cobalt monosilicide (CoSi) (P2₁3, No. 198), migration of the C interstitial, P_CH₄ = P_H₂ = 1 bar, hypothetical dilute solution with compound formation suppressed / RPBE + harmonic transition-state theory on rescaled r²SCAN geometries and vibrations (remark: not checked against measurements) / log10 of the permeability in atoms/(m s) (100 °C) -47.8 / log10 of the permeability in atoms/(m s) (400 °C) -14.2 / log10 of the permeability in atoms/(m s) (800 °C) 1.6
ruthenium monoaluminide (RuAl) (Pm3̄m, No. 221), migration of the S interstitial, P_H₂S = P_H₂ = 1 bar, hypothetical dilute solution with compound formation suppressed / r²SCAN + harmonic transition-state theory (remark: not checked against measurements) / log10 of the permeability in atoms/(m s) (100 °C) -35.4 / log10 of the permeability in atoms/(m s) (400 °C) -10.6 / log10 of the permeability in atoms/(m s) (800 °C) 1.0
Ru₂Al₃ (I4/mmm, No. 139), migration of the N interstitial, parallel to the (001) plane, where diffusion is fastest, p(N₂) = 1 bar, dilute limit, compound formation neglected / r²SCAN + harmonic transition-state theory (remark: not checked against measurements; reaching this path from the most stable site may cost more) / log10 of the permeability in atoms/(m s) (100 °C) -6.2 / log10 of the permeability in atoms/(m s) (400 °C) 4.4 / log10 of the permeability in atoms/(m s) (800 °C) 9.4
ruthenium monosilicide (RuSi) (Pm3̄m, No. 221), migration of the Cl interstitial, p(Cl₂) = 1 bar, dilute-solution approximation, compound formation neglected / RPBE + harmonic transition-state theory on rescaled r²SCAN geometries and vibrations (remark: not checked against measurements; the small cell strains the interstitial, raising its energy; the small cell strains the saddle, raising its energy) / log10 of the permeability in atoms/(m s) (100 °C) -107.0 / log10 of the permeability in atoms/(m s) (400 °C) -51.5 / log10 of the permeability in atoms/(m s) (800 °C) -25.6
aluminium (Al) (Fm3̄m, No. 225), migration of the N interstitial, P_NH₃ = P_H₂ = 1 bar, hypothetical dilute solution with compound formation suppressed / PBEsol + harmonic transition-state theory on rescaled r²SCAN geometries and vibrations (remark: the same calculation in r2SCAN missed its lab check on diffusivities; beyond the dilute limit, so only a formal value) / log10 of the permeability in atoms/(m s) (100 °C) 11.4 / log10 of the permeability in atoms/(m s) (400 °C) 17.2 / log10 of the permeability in atoms/(m s) (800 °C) 20.0
iridium (Ir) (Fm3̄m, No. 225), migration of the Br interstitial, P_HBr = P_H₂ = 1 bar, hypothetical dilute solution with compound formation suppressed / r²SCAN+rVV10 + harmonic transition-state theory on rescaled r²SCAN geometries and vibrations (remark: not checked against measurements; the small cell strains the interstitial, raising its energy; the small cell strains the saddle, raising its energy) / log10 of the permeability in atoms/(m s) (100 °C) -157.8 / log10 of the permeability in atoms/(m s) (400 °C) -79.8 / log10 of the permeability in atoms/(m s) (800 °C) -43.6
osmium (Os) (P6₃/mmc, No. 194), migration of the H interstitial, tunneling neglected, along the fastest direction [001], p(H₂) = 1 bar, assuming a dilute solution and no compound formation / r²SCAN + harmonic transition-state theory (remark: this method missed its lab check on activation energies) / log10 of the permeability in atoms/(m s) (100 °C) -0.1 / log10 of the permeability in atoms/(m s) (400 °C) 8.5 / log10 of the permeability in atoms/(m s) (800 °C) 12.5
iridium(IV) oxide (IrO₂) (P4₂/mnm, No. 136), migration of the F interstitial, parallel to [001], where diffusion is fastest, HF and H₂ partial pressures of 1 bar each, dilute-solution approximation, ignoring compound formation / RPBE + harmonic transition-state theory on rescaled r²SCAN geometries and vibrations (remark: not checked against measurements) / log10 of the permeability in atoms/(m s) (100 °C) -53.6 / log10 of the permeability in atoms/(m s) (400 °C) -21.7 / log10 of the permeability in atoms/(m s) (800 °C) -6.8
Ti₂AlC (P6₃/mmc, No. 194), migration of the H interstitial, over-barrier hopping only, fastest axis, (001) in-plane, in H₂ at 1 bar, treated as a dilute solid solution with no compound precipitating / PBEsol + harmonic transition-state theory on rescaled r²SCAN geometries and vibrations (remark: not checked against measurements; beyond the dilute limit, so only a formal value) / log10 of the permeability in atoms/(m s) (100 °C) 19.6 / log10 of the permeability in atoms/(m s) (400 °C) 19.3 / log10 of the permeability in atoms/(m s) (800 °C) 19.2
NiAl (Pm-3m), F migration by the interstitial mechanism, under 1 bar each of HF and H2, as if the solution stayed dilute and no compound formed / r²SCAN+rVV10 + harmonic transition-state theory on rescaled r²SCAN geometries and vibrations (remark: not checked against measurements) / log10 of the permeability in atoms/(m s) (100 °C) -25.0 / log10 of the permeability in atoms/(m s) (400 °C) -5.8 / log10 of the permeability in atoms/(m s) (800 °C) 3.2
elemental ruthenium (Ru) (P6₃/mmc, No. 194), migration of the B interstitial, parallel to [001], where diffusion is fastest, B₂H₆ and H₂ partial pressures of 1 bar each, dilute-solution approximation, ignoring compound formation / RPBE + harmonic transition-state theory on rescaled r²SCAN geometries and vibrations (remark: the same calculation in r2SCAN missed its lab check on diffusivities) / log10 of the permeability in atoms/(m s) (100 °C) -5.6
titanium disilicide (TiSi₂) (Fddd, No. 70), migration of the N interstitial, a < b < c, along the fastest direction [010], p(NH₃) = p(H₂) = 1 bar, assuming a dilute solution and no compound formation / RPBE + harmonic transition-state theory on rescaled r²SCAN geometries and vibrations (remark: not checked against measurements) / log10 of the permeability in atoms/(m s) (100 °C) -8.6 / log10 of the permeability in atoms/(m s) (400 °C) 5.8 / log10 of the permeability in atoms/(m s) (800 °C) 12.6
dititanium nitride (Ti₂N) (P4₂/mnm, No. 136), migration of the O interstitial, along the fastest direction [001], p(O₂) = 1 bar, assuming a dilute solution and no compound formation / r²SCAN + harmonic transition-state theory (remark: not checked against measurements; one saddle of the network is mostly a move of host atoms, with an assumed prefactor; beyond the dilute limit, so only a formal value) / log10 of the permeability in atoms/(m s) (100 °C) 68.6 / log10 of the permeability in atoms/(m s) (400 °C) 45.8 / log10 of the permeability in atoms/(m s) (800 °C) 35.2
dipalladium silicide (Pd₂Si) (P6̄2m, No. 189), migration of the O interstitial, parallel to [001], where diffusion is fastest, H₂O and H₂ partial pressures of 1 bar each, dilute-solution approximation, ignoring compound formation / RPBE + harmonic transition-state theory on rescaled r²SCAN geometries and vibrations (remark: not checked against measurements; one saddle of the network is mostly a move of host atoms, with an assumed prefactor; reaching this path from the most stable site may cost more) / log10 of the permeability in atoms/(m s) (100 °C) -20.0 / log10 of the permeability in atoms/(m s) (400 °C) -1.9 / log10 of the permeability in atoms/(m s) (800 °C) 6.7
Ta (Im-3m), O migration by the interstitial mechanism, under 1 bar of O2, as if the solution stayed dilute and no compound formed / RPBE + harmonic transition-state theory on rescaled r²SCAN geometries and vibrations (remark: the same calculation in r2SCAN missed its lab check on diffusivities; beyond the dilute limit, so only a formal value) / log10 of the permeability in atoms/(m s) (100 °C) 49.9 / log10 of the permeability in atoms/(m s) (400 °C) 35.6 / log10 of the permeability in atoms/(m s) (800 °C) 29.0
Ni₂Al₃ (P3̄m1, No. 164), migration of the O interstitial, fastest diffusion direction, in the (001) plane, p(H₂O) = p(H₂) = 1 bar, assuming a dilute solution and no compound formation / RPBE + harmonic transition-state theory on rescaled r²SCAN geometries and vibrations (remark: not checked against measurements; a lower path may have been missed; reaching this path from the most stable site may cost more) / log10 of the permeability in atoms/(m s) (100 °C) 7.8 / log10 of the permeability in atoms/(m s) (400 °C) 13.2
Rh (Fm-3m), He migration by the interstitial mechanism, under 1 bar of He, as if the solution stayed dilute and no compound formed / PBEsol + harmonic transition-state theory on rescaled r²SCAN geometries and vibrations (remark: not checked against measurements; rough, as the barrier is comparable to kT) / log10 of the permeability in atoms/(m s) (100 °C) -56.8 / log10 of the permeability in atoms/(m s) (400 °C) -24.3 / log10 of the permeability in atoms/(m s) (800 °C) -9.2
rhodium monosilicide (RhSi) (Pnma, No. 62), migration of the O interstitial, parallel to [010], where diffusion is fastest, H₂O and H₂ partial pressures of 1 bar each, dilute-solution approximation, ignoring compound formation / r²SCAN + harmonic transition-state theory (remark: not checked against measurements; rough, as the barrier is comparable to kT) / log10 of the permeability in atoms/(m s) (100 °C) -16.0 / log10 of the permeability in atoms/(m s) (400 °C) 0.0 / log10 of the permeability in atoms/(m s) (800 °C) 7.7
PtAl2 (Fm-3m), N migration by the interstitial mechanism, under 1 bar each of NH3 and H2, as if the solution stayed dilute and no compound formed / r²SCAN + harmonic transition-state theory (remark: not checked against measurements; a lower, broken-up form of the interstitial isn't counted) / log10 of the permeability in atoms/(m s) (100 °C) -8.3 / log10 of the permeability in atoms/(m s) (400 °C) 6.1 / log10 of the permeability in atoms/(m s) (800 °C) 13.1
trimolybdenum silicide (Mo₃Si) (Pm3̄n, No. 223), migration of the O interstitial, p(O₂) = 1 bar, dilute-solution approximation, compound formation neglected / r²SCAN+rVV10 + harmonic transition-state theory on rescaled r²SCAN geometries and vibrations (remark: not checked against measurements) / log10 of the permeability in atoms/(m s) (100 °C) -1.1 / log10 of the permeability in atoms/(m s) (400 °C) 7.3 / log10 of the permeability in atoms/(m s) (800 °C) 11.3
TiAl3 (I4/mmm), C migration by the interstitial mechanism, in the fastest direction, nearly isotropic, under 1 bar each of CH4 and H2, as if the solution stayed dilute and no compound formed / r²SCAN + harmonic transition-state theory (remark: not checked against measurements) / log10 of the permeability in atoms/(m s) (100 °C) -19.2 / log10 of the permeability in atoms/(m s) (400 °C) 1.8
titanium monoaluminide (TiAl) (P4/mmm, No. 123), migration of the F interstitial, along the fastest direction [001], p(F₂) = 1 bar, assuming a dilute solution and no compound formation / PBEsol + harmonic transition-state theory on rescaled r²SCAN geometries and vibrations (remark: not checked against measurements; run without spin, though r2SCAN would give the crystal moments; beyond the dilute limit, so only a formal value) / log10 of the permeability in atoms/(m s) (100 °C) 35.0 / log10 of the permeability in atoms/(m s) (400 °C) 27.6 / log10 of the permeability in atoms/(m s) (800 °C) 24.3
wolfram (W) (Pm3̄n, No. 223), migration of the O interstitial, P_H₂O = P_H₂ = 1 bar, hypothetical dilute solution with compound formation suppressed / r²SCAN+rVV10 + harmonic transition-state theory on rescaled r²SCAN geometries and vibrations (remark: the same calculation in r2SCAN missed its lab check on diffusivities) / log10 of the permeability in atoms/(m s) (100 °C) -21.3 / log10 of the permeability in atoms/(m s) (400 °C) -2.9 / log10 of the permeability in atoms/(m s) (800 °C) 5.8
ZrN (Fm-3m), F migration by the interstitial mechanism, under 1 bar of F2, as if the solution stayed dilute and no compound formed / r²SCAN+rVV10 + harmonic transition-state theory on rescaled r²SCAN geometries and vibrations (remark: not checked against measurements; beyond the dilute limit, so only a formal value) / log10 of the permeability in atoms/(m s) (100 °C) -3.2